Calculated properties

Crystal  Space group  Case  Method  Remark  Result
amorphous In-Zn-O with In:Zn = 1:1  -  O atom (bonded to 3 In and 1 Zn; 3.65 Å from the defect) at interstitial H (charge -1; as a hydroxyl; nearest metals Zn at 2.3 Å, In at 2.5 Å, In at 2.6 Å, In at 2.8 Å and In at 2.8 Å)  HSE06 on r²SCAN geometries  such values missed their lab check; a learned potential made the glass; metals trap two of the electrons, and in HSE06 such forms are almost never as stable as charge +1; includes a lasting rearrangement of the glass  nuclear quadrupole coupling constant C_Q of ¹⁷O -1.04 MHz
isolated neutral Ne–As atom pair  -  lowest-lying state found, central collision (b = 0), energy in the centre-of-mass frame  scalar-relativistic PBE0  not checked against measurements  closest-approach distance at 1 eV 2.190 angstrom; closest-approach distance at 3 eV 1.810 angstrom; closest-approach distance at 10 eV 1.380 angstrom; closest-approach distance at 30 eV 1.114 angstrom; closest-approach distance at 100 eV 0.868 angstrom; closest-approach distance at 300 eV 0.653 angstrom
α-aluminum oxide  -  Al-site P, charge +1, spin 1/2, about C3 symmetry, nucleus: O with 4 Al at 1.85 to 1.97 Å, 4.88 Å from the atom with the most spin, mean of 3 alike  hybrid DFT (HSE06)  this charge is never the stable one  ¹⁷O isotropic hyperfine coupling constant -3.97 MHz; anisotropic part b of the ¹⁷O hyperfine interaction (A∥ = a_iso + 2b) -0.90 MHz; electric quadrupole interaction constant eQV_zz/h of O-17 2.56 MHz; EFG asymmetry parameter η 0.47; local spin population from Voronoi analysis 0.005 electrons; site-projected net spin of p character (PAW sphere) 0.004 electrons
clean a-HfO2  -  etch step *HfCl + *O + HCl(g) → *HfCl-Cl + *O-H (HCl splitting its H-Cl bond; once the site has reacted with 1 HCl), cell area 1.19 nm²  rev-vdW-DF2//r²SCAN+rVV10  not checked against measurements; one patch of a glass that a learned potential made  adsorption energy before reaction (negative if bound) -0.51 eV
silver diffusion along the Σ5 (310)[001] symmetric tilt grain boundary in fcc gold  -  -  DFT (PBEsol)  the same calculation in r2SCAN missed its lab check  segregation energy from the energetically most favorable site in bulk gold (negative if exothermic) -0.02 eV
SiCl2I2* on Si-terminated PtSi(011) (setting with b < a < c)  -  -  optB88-vdW//rev-vdW-DF2  the same calculation in rev-vdW-DF2 missed its lab check; a pose with a barely broken bond is lower; some starts fell apart, so it may be short-lived  adsorbate binding energy (negative = attractive) -0.71 eV; reaction energy of formation from gaseous HCl, SiH4, HI and H2 -3.67 eV
wurtzite AlN with Be on 8.33% of the cation sites and Zr on 8.33% of the cation sites  -  stress-free, one quasi-random Al40Be4Zr4N48 cell  r²SCAN+rVV10  -  c-axis longitudinal acoustic velocity with piezoelectric stiffening 9.82 km/s
conversion of adsorbed H2O and adsorbed fluorine into adsorbed HF and adsorbed OH on Rh(111)  -  -  harmonic transition-state theory on optB88-vdW//rev-vdW-DF2  the same calculation in rev-vdW-DF2 missed its lab check on barriers  common logarithm of the rate constant of the back reaction in s⁻¹ per site, at 300 °C and unit coverages 12.5
ClF3 adsorbed at the bare (100) facet of TiN  -  coverage 0.86 per nm², reacted: split into Cl (on Ti) and 3 × F (on Ti), 3 Cl-F bonds opened  vdW-DF2  the same calculation in r2SCAN+rVV10 missed its lab check  E_ads for reactive adsorption from the gas phase (negative if exothermic) -13.91 eV
Cu (copper)  Fm-3m  Ag_Cu–F_Cu defect pair, 3.02 Å pair in a 108-site cell, parent sites 3.57 Å apart, 4 host atoms common to both first shells  DFT (r2SCAN)  -  d_min(F-Cu) 2.21 angstrom; displacement of F from the ideal lattice site 0.57 angstrom
Ia-3 In2O3 with 9.5×10²⁰ Ta atoms/cm³ occupying 3.12% of the In positions  -  periodically repeated neutral dopants, site with 6 O neighbors and point symmetry 2, r2SCAN lattice constants of the pristine host, no SOC  TASK on r²SCAN geometries  not checked against measurements; another form is close in energy, and other methods may prefer it  penetration of the Fermi level into the conduction band 1.505 eV
F-43m InP host with tin incorporated at 3.12% of the indium lattice positions (6.1×10²⁰ cm⁻³)  -  neutral dopants in a periodic supercell, lattice constants fixed at the undoped r2SCAN+rVV10 values, without SOC  DFT (r2SCAN)  not checked against measurements  ΔE_C on doping, lowest sublevel of the split edge -0.116 eV; spectral weight of the lowest level formed by splitting of the conduction band edge E_c 91 %; ΔE_C on doping, 2nd-lowest sublevel of the split edge 0.454 eV; spectral weight (split conduction band edge, 2nd-lowest level) 8 %
Ir (iridium)  Fm-3m  interstitial I diffusion, the diffusing iodine pushes a host iridium atom off its site and takes its place along the way  r²SCAN+rVV10 + harmonic transition-state theory on rescaled r²SCAN geometries and vibrations  not checked against measurements; the small cell strains the interstitial, raising its energy; the small cell strains the saddle, raising its energy; most of the impurity would be trapped at vacancies, so a measured diffusivity would be lower  log10 of the diffusion coefficient in m²/s at 100 °C -29.3; log10 of the diffusion coefficient in m²/s at 400 °C -18.8; log10 of the diffusion coefficient in m²/s at 800 °C -14.0; Arrhenius activation energy E_a of diffusion at 400 °C 1.74 eV; common logarithm of the diffusion frequency factor D₀ in m²/s at 400 °C -5.8
the reaction AlF2I* → AlF2* + I* on Al-terminated Al3Ta(110)  -  -  rev-vdW-DF2  -  length of the breaking Al-I bond in the transition state 3.40 angstrom; imaginary frequency of the transition state (magnitude, rigid slab) 41 cm-1; net charge on the adsorbate at the saddle point (Bader partitioning) -1.08 e; ΔZPE‡ (forward) -0.01 eV
reaction in which aqueous H2O2 retains its O–O bond while splitting the Nb–N bond of a NbO(OH)2-NHNbO(OH)2 cluster mimicking an oxidized niobium nitride surface  -  plus 3 explicit H2O, etchant conc. 1 M, route beginning with attachment of the incoming group to the metal  B3LYP-D4/C-PCM  this method missed its lab check; rough, as its top isn't a saddle; the metal has fewer neighbors than in many solids, so may react far more easily than its film; the metal may hold too few waters; ωB97M-V's barriers on metals are below measured ones; forms with a further bridge, which can be much lower, were left out  increase in Gibbs energy at 25 °C across the pair of points setting the barrier in ωB97M-V 20.4 kJ/mol
bare TiN(100) against amorphous SiO2 terminated by 4.1 OH per nm²  -  initial uptake of tricarbonyl(trimethylenemethane)ruthenium with no inhibitor, precursor pressure at the surface 10 Pa  transition-state theory on r²SCAN+rVV10 (no better than guessing on published processes)  this method missed its lab check on sticking probabilities; first steps on ideal surfaces, not a film's selectivity; one patch of a glass that a learned potential made; the limits are for a further step that takes 1 s or no time; the reference surface relaxed to a lower form; the slab has a lower form; this approach missed its lab check on selectivity  lower bound on log₁₀(r_TiN(100)/r_SiO2) at 250 °C 3.7; lower bound on log₁₀(r_TiN(100)/r_SiO2) at 350 °C 1.2; upper-bound log10 uptake-rate ratio TiN(100)/SiO2 at 250 °C 8.7; upper-bound log10 uptake-rate ratio TiN(100)/SiO2 at 350 °C 10.1
layered hexagonal (held flat) Ga0.75Sc0.25N with O on 6.25% of the anion sites and compensating vacancies on 2.08% of the cation sites  -  stress-free, one quasi-random Ga35Sc12N45O3 cell  DFT (r2SCAN)  not checked against measurements  a lattice parameter 3.419 angstrom; unit-cell dimension along the c axis 4.581 angstrom
monoclinic zirconium dioxide  -  O vacancy defect paired with O-site Cl, most favourable atomic arrangement for each defect charge  hybrid DFT (HSE06)  its two charges lie on unlike sites or axes; not checked against measurements  charge-state transition level (+1/+2) referenced to the VBM 4.13 eV; ∂(ε(+2/+1) − E_VBM)/∂P 33 meV/GPa; pressure coefficient of E_C − ε(+2/+1) -37 meV/GPa
SiO2 model cluster SiF3-OSi(OH)3 at the second intermediate of its silicon–oxygen bond cleavage by HF in aqueous medium  -  3 further explicit waters, etchant at 1 mol/L, associative path; at this point: adduct  ωB97M-V/SMD//B3LYP-D4  -  Wiberg bond index (WBI) for the Si-O bond to the departing group 0.58; IAO partial charge of the central Si 1.98 e; IAO charge on the leaving O -1.04 e
dissociative ionization of gaseous CH3I into CH3 + I⁺ + 2 e⁻ by electron impact  -  -  PBE0-D3(BJ)//ωB97X-D3(BJ)  -  reaction threshold energy from thermochemistry at 0 K 12.73 eV
low-density non-crystalline InGaZnO4 (mass density 5.53 g/cm³)  -  O atom (bonded to 2 In, 1 Ga and 1 Zn; 3.39 Å from the defect) at an O vacancy holding one H (charge +1; as H on metal; the missing O was bonded to 2 In and 1 Ga; nearest metals In at 2.0 Å, In at 2.2 Å, Ga at 2.9 Å, Ga at 3.1 Å and Zn at 3.2 Å)  LAK on r²SCAN geometries  such values missed their lab check; a learned potential made the glass  nuclear quadrupole coupling constant C_Q of ¹⁷O 2.81 MHz
the gas-phase dissociative electron attachment e⁻ + WOF4(NHMe2) → WOF3(NHMe2)⁻ + F  -  -  B2GP-PLYP-D3(BJ)//ωB97X-D3(BJ)  not checked against measurements; a ground state's spin is unsure  reaction threshold energy from thermochemistry at 0 K 4.36 eV
gas-phase reaction RuO4 → RuO3 + O  -  -  a collision-limit estimate on CCSD(T)//PBE0-D3(BJ) with Lindemann falloff  not checked against measurements; the products need a change of spin  log₁₀ k_ub (s⁻¹), upper bound at T = 300 °C and p(N2) = 100 Pa -18.3
MgGa2  P63/mmc  r2SCAN structure  LAK  -  G/A (ballistic) across (0001) 0.351 ×10¹⁵ S/m²; G/A (ballistic) across (10-10) 0.449 ×10¹⁵ S/m²; G/A (ballistic) across (11-20) 0.462 ×10¹⁵ S/m²; G/A (ballistic) across (10-11) 0.439 ×10¹⁵ S/m²
superlattice of alternating (110) layers of rock-salt MgO and CaO  -  3 and 1 cation planes in turn, stress-free, space group Pmmm, pseudocubic axes a ≤ b  DFT (LDA)  the same calculation in PBEsol on the r2SCAN+rVV10 structure missed its lab check  clamped-ion permittivity ε_∞,a 3.40; ε_∞ along b 3.40; high-frequency dielectric constant along c 3.45
RbAu4In2 intermetallic  I4/mcm  r2SCAN-optimized geometry  r²SCAN with spin–orbit coupling  -  average Fermi velocity 8.39 ×10⁵ m/s
(Al, Nb) co-doped SrTiO3 perovskite (1 Al and 1 Nb on Ti sites per 8 f.u.)  -  lowest-energy ordering sampled, stress-free Pm structure, pseudocubic axes labeled so that a ≤ b ≤ c  PBEsol on r²SCAN+rVV10 geometries  not checked against measurements  mean Born dynamical charge of oxygen in the a direction -3.04 e; avg. O Born effective charge (BEC, bb component) -3.04 e; average c-axis Born charge of oxygen -3.10 e
second transition state in the aqueous cleavage of the Si-Ge bond of Si(OSiH3)(GeH3)2-GeH3 (a cluster model of SiGe under its native oxide) by OH⁻  -  3 further explicit waters, etchant at 1 mol/L, associative path; at this point: Si-Ge breaks  ωB97M-V/SMD//B3LYP-D4  -  Wiberg bond index (WBI) for the Si-Ge bond to the departing group 0.24; IAO partial charge of the central Si 1.06 e; IAO charge on the leaving Ge -0.30 e
freestanding (101)-oriented tetragonal Hf0.5Zr0.5O2 (P42/nmc) thin film with a thickness of 6 cation layers  -  Miller indices referred to a 3.6 × 3.6 × 5.2 Å cell, alternating Hf and Zr planes, clean surface  r²SCAN+rVV10  not checked against measurements  diagonal component of the surface stress tensor along the 7.16 Å cell edge (tension positive) 5.71 N/m; surface stress σ_s perpendicular to the 7.16 Å cell vector (negative if compressive) 4.86 N/m; magnitude of the surface stress f_xy (x along the 7.16 Å cell edge) 0.04 N/m
a-SiO2 with a surface OH coverage of 4.1 per nm²  -  reaction C8H11O2Si* + H* → C6H6 + C2H6O2Si* at a full inhibitor layer of trimethoxy(phenyl)silane (bound by SiPh(OMe)3 + H* → SiC8H11O2* + CH4O; 2.1 per nm²), supercell area of 1.45 nm²  rev-vdW-DF2//r²SCAN+rVV10  r2SCAN+rVV10 missed its lab check on layers' densities and losses; one patch of a glass that a learned potential made; the slab has a lower form  energy barrier 1.67 eV; reaction energy ΔE, products in the adsorbed state -0.86 eV; reaction energy with products at infinite separation -0.43 eV; desorption energy of the gaseous by-product 0.43 eV
Si(111), with one H on each top Si atom  -  etch step (*Si)SiF3 + HF(g) → *SiH + SiF4(g) (HF breaking the last Si-Si back bond; once the site has reacted with 2 HF), 1.15 nm² cell  RPBE//r²SCAN+rVV10  not checked against measurements  adsorption energy before reaction (negative if bound) -0.03 eV; reaction energy from the separated reactants to the separated products -1.99 eV; energy of the adsorbed products relative to the separated reactants, before desorption -1.77 eV; product desorption energy -0.23 eV
amorphous Ga-Zn-O with Ga:Zn = 1:2  -  hydroxyl's H at interstitial H (charge -1; with two electrons trapped on metals)  DFT (r2SCAN)  such values missed their lab check, which had only other elements; a learned potential made the glass; some sites may ionize in a larger cell; some sites include a lasting rearrangement of the glass; most sites are probably less stable than at charge +1  avg. absolute ²H QCC (C_Q, 8 sites) 0.227 MHz; smallest ²H NMR quadrupolar coupling magnitude C_Q in a set of 8 sites 0.131 MHz; upper end of the range of ²H C_Q magnitudes at 8 sites 0.295 MHz; 1σ scatter of absolute ²H C_Q values over 8 sites 0.065 MHz